Ca4As2BrI (R-3m), +4.5% shear strain between [11-20] and [1-100] by r2SCAN0 -> calculated band gap 3.0 eV
ordered CdS0.75Te0.25 (#115) by Stillinger-Weber (force field) -> lowest optical phonon at the zone centre (negative if imaginary) 66.68 cm⁻¹